DFT results

HSE06-D3(BJ) on r2SCAN+rVV10 geometries predicts that one Ne atom on free-standing monolayer 1T-HfS2 with one S vacancy in the upper face (at the transition state for passing through) has a calculated band gap at Γ for a periodic sheet of 47 atoms of 0.39 eV. HSE06-D3(BJ) on r2SCAN+rVV10 geometries gives free-standing monolayer 1H-MoS2 with two S vacancies, one in each face and as close as they can be (in a periodic sheet of 79 atoms) a calculated gap between the filled and empty levels at Γ of 1.69 eV.